According to HISS, Hᵢ-Si_C in diamond (carbon) (net spin 0 μB at charge +1 and 1 μB at charge 0, in a metastable form at charge +1) (remark: the pair isn't bound at some charges; one vibration describes it poorly; such values missed their lab check) has a Huang Rhys factor (charge +1, from the geometry of charge 0) of 4.9, an effective phonon energy (charge +1, along the +1/0 configuration coordinate) of 145 meV, a Huang Rhys factor (charge 0, from the geometry of charge +1) of 19, an effective phonon energy (charge 0, along the +1/0 configuration coordinate) of 134 meV and an emission width at 0 K (hole capture at charge 0) of 0.19 eV.
At the r2SCAN level, an In atom (bonded to 6 O; 3.69 Å from the defect) at an O vacancy holding one H (charge +1; as H on metal; the missing O was bonded to 3 In; nearest metals In at 2.1 Å, In at 2.2 Å, In at 2.3 Å, In at 3.1 Å and In at 3.2 Å) in In₂O₃ in the amorphous state (remark: such values missed their lab check, which had only other elements; a learned potential made the glass) shows a quadrupole coupling C_Q of ¹¹⁵In of -153 MHz and a field-gradient asymmetry η of 0.60.
At the TASK on r2SCAN+rVV10 geometries level, iodine-doped 2H-WS₂ (P63/mmc) at a doping concentration of 2.3×10²¹ cm⁻³ (6.25% of S sites) (bulk layered crystal, periodic array of neutral dopants, at the undoped r2SCAN+rVV10 lattice, no spin-orbit coupling) (remark: not checked against measurements; the sampled k-points may miss some valleys) shows a Fermi level above the conduction band edge (undoped host with as many electrons in jellium) of 0.220 eV.
At the r2SCAN level, an In atom (bonded to 4 O; to 5 O without the defect; 2.55 Å from the defect) at an O vacancy holding one H (charge +1; as H on metal; the missing O was bonded to 3 In and 1 Ga; nearest metals In at 2.0 Å, In at 2.1 Å, Ga at 2.4 Å, In at 2.6 Å and In at 3.8 Å) in amorphous In-Ga-O with In:Ga = 1:1 (remark: not checked against measurements; a learned potential made the glass; without the cell's charged background, about 0.2 eV higher per unit of positive charge; with the core hole its sign may differ) shows an initial-state In 1s binding-energy shift (relative to its element's mean in the defect-free film) of 0.41 eV and an initial-state In 1s binding-energy shift (relative to the same atom without the defect) of 0.23 eV.
According to rev-vdW-DF2, COOH* on Rh(100) has a net Bader charge on the adsorbate of -0.46 e, a work function change on adsorption (one adsorbate per 1.16 nm²) of 0.03 eV and a highest harmonic wavenumber of the adsorbate of 3565 cm-1.
At the DD-r2SCAN level, the Asᵢ defect in gallium arsenide (GaAs) (net spin 0 μB at charge +1 and 1 μB at charge 0, in a metastable form at charge 0) (remark: other motions may carry the capture; one vibration describes it poorly; from an extrapolated curve; such barriers missed their lab check, and real ones can be far lower) shows a Marcus capture barrier (hole capture at charge 0) of 0.04 eV.
According to r2SCAN on HSE06 geometries, Al on Zr's site next to Y on Hf's site in HfZrO4 [Pc] (polar orthorhombic phase, Hf and Zr in alternate (001) planes, charge -1, spin 1/2, about C1 symmetry, nucleus: O with 1 Al at 2.00 Å, 1 Zr at 2.06 Å and 1 Hf at 2.17 Å, 2.47 Å from the atom with the most spin) (remark: this charge is never the stable one) has a quadrupole coupling eQVzz/h of ¹⁷O of -1.56 MHz and a net spin on the atom (in its Voronoi cell) of 0.125 electrons.
At the HSE06 on r2SCAN geometries level, a Ga atom (neighbours O at 1.79, 1.80, 1.83 and 1.95 Å; nearest metal In at 3.02 Å; 2.36 Å from the defect) at interstitial H (charge +1; as a hydroxyl; nearest metals Ga at 2.4 Å, In at 2.5 Å, In at 2.8 Å, In at 2.9 Å and In at 3.0 Å) in amorphous In-Ga-Zn-O (In:Ga:Zn = 3:2:1) (remark: such values missed their lab check; a learned potential made the glass) shows a quadrupole coupling C_Q of ⁷¹Ga of 28.1 MHz and a field-gradient asymmetry η of 0.53.
According to r2SCAN ΔSCF, an In atom (neighbours O at 2.03, 2.13, 2.22, 2.26, 2.41 and 2.41 Å; nearest metal Ga at 3.00 Å) in amorphous In-Ga-Zn oxide (In:Ga:Zn = 1:4:1) (defect-free, quenched sample 4) (remark: not checked against measurements; a learned potential made the glass) has a core-level In 3d binding-energy shift (relative to its element's mean in the defect-free film) of 0.39 eV.
At the PBEsol on HSE06 geometries level, Ca on Ga's site next to In on Ga's site in β-Ga2O3 [C2/m] (charge +1, spin 1, on the Ga site with 6 O at a mean 2.00 Å and the Ga site with 6 O at a mean 2.00 Å, about C1 symmetry, nucleus: Ga with 4 O at 1.80 to 1.91 Å, 1.91 Å from the atom with the most spin) (remark: the isotropic part lacks core polarization) shows an isotropic ⁶⁹Ga hyperfine coupling a of -29.7 MHz and an axial ⁶⁹Ga hyperfine coupling b (A∥ = a + 2b) of 0.83 MHz.
According to LAK with a full core hole on r2SCAN geometries, an O atom (neighbours Ga at 1.83 Å (which has 4 O), Zn at 1.89 Å (3 O), Zn at 2.06 Å (4 O); 3.32 Å from the defect) at an O vacancy (charge 0; the missing O was bonded to 2 Ga and 1 Zn; nearest metals Ga at 1.2 Å, Ga at 1.5 Å, Zn at 2.7 Å, Ga at 3.5 Å and Zn at 3.6 Å) in amorphous Ga-Zn-O with Ga:Zn = 2:1 (remark: such values missed their lab check; a learned potential made the glass; includes a lasting rearrangement of the glass) has a shift of the onset of the O K-edge absorption (relative to the same atom without the defect) of -0.01 eV and a shift of the centroid of the O K-edge absorption (relative to the same atom without the defect) of 0.05 eV.
At the harmonic transition-state theory on RPBE//rev-vdW-DF2 level, the reaction Ru(dmbd)(CO)3* → Ru(CO)3* + dmbd* on Ru(0001) precovered with 10.1 H per nm² (1.59 nm² cell, dmbd: 2,3-dimethylbutadiene) (remark: a ligand is bound by another atom than usual; the search may have missed a lower arrangement of the layer; a lower path may have been missed; only an estimate, as no saddle converged; may be too fast, as any rise to the separated fragments isn't counted) shows a log10 of the forward rate constant in s⁻¹ (200 °C) of 10.8, a log10 of the forward rate constant in s⁻¹ (300 °C) of 11.4 and a log10 of the forward rate constant in s⁻¹ (400 °C) of 11.9.
At the r2SCAN+rVV10 level, a substrate-free HfO₂ film with a thickness of 8 cation layers, cut parallel to the (101) plane of the polar Pca21 crystal (polar axis c, with 2 × (O replaced by 2 F) on each face per 36 Å² cell) (remark: not checked against measurements; includes the effect of the field from its faces' net charge; the bare film is only metastable; it may have no barrier to the lower form; only metastable) shows an energy change from the bare film (per O replaced by 2 F, taking up HF and giving off H2O, negative if favorable) of -2.765 eV.
According to r2SCAN on r2SCAN+rVV10 geometries, a slab model of the monoclinic Hf₀.₅Zr₀.₅O₂ (-111) surface (P21/c, free-standing, 6 cation layers) (Hf and Zr in alternate planes, bare, doped with 2 Nd for Hf and 1 O vacancy per 44 Å² cell, dopants in the middle layers) (remark: not checked against measurements) has a solution energy (taking up hexagonal Nd2O3 and giving off monoclinic HfO2) of 0.858 eV per Nd and a magnitude of the change on doping in the vacuum-level step of 0.36 eV.
According to PBEsol on r2SCAN geometries, the Ir_Mo defect in molybdenum disilicide (MoSi₂) [I4/mmm, #139] (rich limits set by the pure elements or spontaneous vacancies, ignoring other compounds) (remark: not checked against measurements; may not be converged with the cell's size) has a solution energy (Mo-rich, Ir from bulk Ir) of 1.23 eV and a solution energy (Si-rich, Ir from bulk Ir) of -0.58 eV.
According to r2SCAN+rVV10, a w-AlN(0001) parallel-plate capacitor (MoSi₂(110) plates, shorted, V = 0) (8 cation planes thick, tetragonal MoSi2 strained to fit the film, abrupt single-domain model, polarized from bottom to top, with one N vacancy in the outermost layer at the top interface, one per 75 Å², neutral cell, planes counted from the interface that the polarization points away from) (remark: not checked against measurements; an electrode reconstructed) has a defect-induced band shift relative to the Fermi level in cation plane 7 of 0.13 eV and a defect-induced band shift relative to the Fermi level in cation plane 8 of 0.04 eV.
According to harmonic transition-state theory on r2SCAN+rVV10//rev-vdW-DF2, CHC* → CH* + C* on Al/Co-terminated CoAl(110) (remark: the same calculation in rev-vdW-DF2 missed its lab check on barriers; the slab's lower magnetic state isn't used) has a log10 of the backward rate constant in s⁻¹ (300 °C, per site at unit coverages) of -2.1.
At the PBEsol level, the band of the bend of OH bonded to Al (mixed with the Al-O stretch of OH bonded to Al; one mode per cell) at the reacting site after the step O-H* + Hf(NMe2)4 → O-Hf(NMe2)3* + HNMe2 on AlN(10-10), with one OH on each top Al and one H on each top N (0.9 nm² cell) (remark: the product may have lower forms) shows a harmonic wavenumber of 692 cm-1.
According to r2SCAN+rVV10, polar orthorhombic (Pca21) HfO2 with Ce on 12.5% of the cation sites ((111) film at 0% biaxial strain, one quasi-random Hf28Ce4O64 cell, uniform polarization reversal through the tetragonal structure) has a mean travel of the anions relative to the cations of 0.540 Å and an effective charge of an anion over its travel of -1.93 e.
According to r2SCAN, an In atom (neighbours O at 2.14, 2.15, 2.25 and 2.43 Å; nearest metal Zn at 2.86 Å; 3.22 Å from the defect) with the most spin in its sphere at an O vacancy holding one H (charge 0; as H on metal; the missing O was bonded to 2 In and 2 Zn; nearest metals Zn at 1.7 Å, Zn at 1.8 Å, Ga at 2.7 Å, In at 2.7 Å and Ga at 3.3 Å) in a-InGaZnO₄ model prepared by cooling at 270 K/ps (remark: a learned potential made the glass; it may ionize in a larger cell; this form is never the stable one in HSE06) has a net s spin on the atom (in its PAW sphere) of 0.204 electrons, a net p spin on the atom (in its PAW sphere) of 0.052 electrons and a net d spin on the atom (in its PAW sphere) of 0.002 electrons.
At the r2SCAN ΔSCF on r2SCAN+rVV10 geometries level, a Cl atom (bonded to Ti, and to Ti of the surface; accepting an H bond from O; one of 2 alike) of intact adsorbed TiCl4 on hydroxylated anatase TiO2(001), with 4.7 terminal OH per nm² (coverage 0.78 per nm²) (remark: not checked against measurements; the real surface's full reconstruction is left out; a bond of the surface opens) shows a core-level Cl 2p3/2 binding-energy shift (relative to Cl bonded to Ti in gaseous TiCl4) of -1.39 eV, an initial-state part of the Cl 2p3/2 shift (relative to Cl bonded to Ti in gaseous TiCl4) of -0.13 eV and a final-state (screening) part of the Cl 2p3/2 shift (relative to Cl bonded to Ti in gaseous TiCl4) of -1.26 eV.
According to r2SCAN+rVV10//rev-vdW-DF2, the reaction Ni(tmeda)Cl2* → NiCl2* + tmeda* on Ni/Si-terminated NiSi(111) precovered with 2.6 N(CH3)2 per nm² (1.54 nm² cell, tmeda: tetramethylethylenediamine) (remark: the same calculation in rev-vdW-DF2 missed its lab check on clean surfaces' barriers; an adsorbed state may be short-lived; the path may rise further; only an estimate, as no saddle converged; may be bound too weakly, as this method favours another spin; the top lies below the separated reactants or products) has an activation barrier from the adsorbed reactant of -0.33 eV.
According to ωB97X-D3(BJ), gaseous SbCl3(NMe3)⁻ (doublet, anion of: trichloro(trimethylamine)antimony) has a largest Cl-Sb-N angle of 176 degrees.
According to vdW-DF2, methanol adsorbed on clean Ag(111) (coverage 0.87 per nm², intact) (remark: the same calculation in r2SCAN+rVV10 missed its lab check) has an adsorption energy (negative if bound) of -0.31 eV.
According to RPBE ΔSCF on r2SCAN+rVV10 geometries, a surface W atom (bonded to 10 W, and to N of the adsorbate; 0.1 Å above the adsorbate-free surface's top heavy atom; one of 2 alike) beside intact adsorbed NH2 on bare W(110) slab (coverage 0.88 per nm²) (remark: its lab check passed, but had no case like this; at best metastable, as a reacted form is lower) has a core-level W 4f7/2 binding energy (from the Fermi level, calibrated to one measured line) of 31.29 eV and a core-level W 4f7/2 binding-energy shift (relative to the substrate's own line) of -0.10 eV.
According to rev-vdW-DF2, the band of the skeletal bend at Si bonded to three C and three Mo (mixed with the Mo-C stretch of CH3 bonded to Mo and Si; symmetric Mo-Si stretch of Si bonded to three C and three Mo; one mode per cell) at the reacting site after the step SiMe3(NMe2) → SiMe3* + NMe2* on bare molybdenum (110) substrate (1.1 nm² cell) (remark: such values missed their lab check in r2SCAN+rVV10; the product may have lower forms) has a harmonic wavenumber of 326 cm-1.
According to PBEsol ΔSCF on r2SCAN+rVV10 geometries, a surface Si atom (bonded to 3 Si, and to Cl of the adsorbate; 2.7 Å below the adsorbate-free surface's top heavy atom) beside reacted ClF3 (split into Cl (on Si), 2 × F (on Si) and Cl2FSi (with Cl2Si from the slab, with no bond to the surface)) on Si(111), with one Cl on each top Si atom (coverage 0.87 per nm²) (remark: other products may be lower) has a core-level Si 2p3/2 binding energy (from the vacuum level of the adsorbate-free surface, calibrated to one measured line) of 105.77 eV and a core-level Si 2p3/2 binding-energy shift (relative to the substrate's own line) of 0.64 eV.
At the r2SCAN+rVV10//rev-vdW-DF2 level, the surface reaction RuCl₄(ads) + Al(ads) → RuCl₃(ads) + AlCl(ads) on Al/Ru-terminated RuAl(110) (remark: the same calculation in rev-vdW-DF2 missed its lab check; the slab's lower magnetic state isn't used) shows an activation barrier from the separately adsorbed reactants of 0.66 eV.
According to r2SCAN+rVV10//rev-vdW-DF2, the reaction Ta(CH₃)₃Cl₂* + H* -> Ta(CH₃)₃Cl* + HCl* on aluminum-terminated Al₃Ta(110) precovered with 17.2 H/nm² (1.4 nm² cell) (remark: the same calculation in rev-vdW-DF2 missed its lab check on clean surfaces' barriers; the surface itself rearranges; the layer rearranges into a higher form than its reference, and a lower one may exist; the barrier may be too high, as the path starts above the reactants' lowest state; the search may have missed a lower arrangement of the layer; may include a further rebuilding of the surface; the path's real top is probably higher; a lower path may have been missed; only an estimate, as no saddle converged) has an activation barrier from the separately adsorbed reactants of 3.67 eV.
According to r2SCAN ΔSCF on r2SCAN+rVV10 geometries, a surface Al atom (bonded to 4 O and F, and to O of the adsorbate; 1.8 Å below the adsorbate-free surface's top heavy atom) beside intact adsorbed H2O2 on amorphous Al2O3 with 7.2 F per nm² (coverage 0.90 per nm²) (remark: its lab check passed, but had no case like this; one small patch, and a learned potential made the glass; the surface is metastable, as it has a lower form; its calibration, in a metal, may not carry over; a bond of the surface opens) has a core-level Al 2p3/2 binding energy (from the vacuum level of the adsorbate-free surface, calibrated to one measured line) of 81.88 eV.
At the LC-ωPBE-D3(BJ)/SMD//B3LYP-D4 level, the cleavage of the Si–N bond of the silicon nitride cluster model Si(NH₂)₃-NH₂ by HF in aqueous solution (1 further explicit water, etchant at 1 mol/L, associative path) (remark: this method missed its lab check; the change with temperature is unreliable; ωB97M-V's Si-N barriers are far below those from measured etch rates) shows a log10 of the Eyring rate per bond in s⁻¹ (80 °C, 1 mol/L of etchant) of 9.8.
At the RPBE level, one Ti adatom on strained Co(0001) (ε_xx = ε_yy = +3%) (remark: the same calculation in r2SCAN+rVV10 missed its lab check on metal adatoms) shows an adsorption energy from the free atom (negative if bound) of -4.809 eV.